DFT results

When an In atom (bonded to 6 O; 3.72 Å from the defect) at an O vacancy (charge +2; the missing O was bonded to 3 In; nearest metals In at 2.3 Å, In at 2.5 Å, In at 2.8 Å, In at 3.2 Å and In at 3.2 Å) in amorphous oxide of In and Zn in the atomic ratio 5:1 is calculated with DFT (r2SCAN) (remark: such values missed their lab check, which had only other elements; a learned potential made the glass), the ¹¹⁵In C_Q is -153 MHz and the quadrupolar asymmetry parameter ηQ is 0.64. When an In atom (bonded to 5 O; to 6 O without the defect; 3.89 Å from the defect) at interstitial H (charge +1; as a hydroxyl; nearest metals Zn at 2.5 Å, In at 2.6 Å, In at 2.6 Å, Zn at 2.7 Å and In at 2.8 Å) in amorphous oxide of In and Zn in the atomic ratio 2:1 is calculated with HSE06 on r²SCAN geometries (remark: such values missed their lab check, which had only other elements; a learned potential made the glass), the ¹¹⁵In C_Q is 174 MHz. We ran DFT (r2SCAN) on an In atom (bonded to 5 O; 3.04 Å from the defect) at interstitial H (charge -1; as a hydroxyl; nearest metals Ga at 2.4 Å, In at 2.6 Å, Ga at 2.8 Å, In at 3.0 Å and In at 3.1 Å) in amorphous oxide of In and Ga in the atomic ratio 2:1 (remark: such values missed their lab check, which had only other elements; a learned potential made the glass; metals trap two of the electrons, and in HSE06 such forms are almost never as stable as charge +1) and found that its ¹¹⁵In C_Q is 330 MHz and its quadrupolar asymmetry parameter ηQ is 0.11.